At the r2SCAN+rVV10 level, a free-standing (211) film of 2 cation layers cut from antipolar orthorhombic (Pbca) Hf0.5Zr0.5O2 (indexed on a 10.0 × 5.2 × 5.1 Å cell, Hf and Zr in alternate planes, bare) (remark: not checked against measurements; it may have no barrier to the lower form; only metastable) shows an average metal–oxygen bond distance for O bonded to 2 cations on the side with the higher vacuum level of 2.00 angstrom, an avg. O Bader charge (bound to 2 cations, higher-E$_{vac}$ face) of -1.27 e, an average metal–oxygen bond distance for O bonded to 3 cations on the side with the higher vacuum level of 2.16 angstrom, an avg. O Bader charge (bound to 3 cations, higher-E$_{vac}$ face) of -1.33 e, an average metal–oxygen bond distance for O bonded to 4 cations on the side with the higher vacuum level of 2.19 angstrom and an avg. O Bader charge (bound to 4 cations, higher-E$_{vac}$ face) of -1.34 e.
At the r2SCAN+rVV10 level, a freestanding anatase (I41/amd) TiO$_{2}$ (110) slab with 18 cation layers (no adsorbates) (remark: not checked against measurements) shows an average bond length d$_{avg}$ of surface O coordinated to 2 metal atoms of 1.85 angstrom, a mean Bader charge of 2-coordinate oxygen at the surface of -1.08 e, an average bond length d$_{avg}$ of surface O coordinated to 3 metal atoms of 1.95 angstrom and a mean Bader charge of 3-coordinate oxygen at the surface of -1.17 e.